DFT results

Formula & System & Method & Remark & NQCC C_Q for ¹⁷O [MHz] & Asymmetry parameter η of the electric field gradient tensor \\
\hline
InGaZnO₄ quenched into the amorphous state at 3 K ps⁻¹ & O atom (neighbours In at 2.05 Å (which has 5 O), In at 2.06 Å (4 O), In at 2.17 Å (5 O); 3.0 Å from the defect) at an O vacancy (charge +2; the missing O was bonded to 2 In, 1 Ga and 1 Zn; nearest metals In at 2.4 Å, In at 2.5 Å, Zn at 2.5 Å, Ga at 2.9 Å and Ga at 3.4 Å) & HSE06 on r2SCAN geometries & such values missed their lab check; a learned potential made the glass & 6.80 & 0.33 \\